Computed values

With DFT (PBEsol), we obtain for the Br adatom on the (111) surface of cubic Cu (No. 225) (unreconstructed (332) vicinal face with 11.7 Å terraces, close-packed B ledges (triangular microfacets) decorated with one bromine atom per 7.6 Å, each in an fcc hollow and attached to 2 edge-row and 1 terrace Cu) (remark: converged only to about 0.04 eV) a work function minus that of the bare surface of 0.11 eV.